Computed values

formula, space group, system, theory, calculated VBM–CBM gap [eV]
InGeBi, Cm, -, HISS, 0.0
monoclinic Ga6InP4Sb3, Cm, under uniaxial strain of +1% in the [010] direction, HSE, 0.8
orthorhombic Re2U, -, under biaxial strain of +1% in the (001) plane, GGA-PBEsol, 0.0
La2Y3LuO9, P3m1, -3.6% uniaxial strain along [0001], mBJ, 5.1
orthorhombic Mg2BeSeTe2, Imm2, under biaxial strain of -1.2% in the (010) plane, HSEsol, 2.3
cubic CSe2, Pa-3, -, rVV10, 2.1
trigonal Sn7Ge7Si2, P3m1, -, DFT-LDA, 0.0
Mo6SnPb, Pm-3, -1.5% biaxial strain in the (001) plane, r²SCAN, 0.0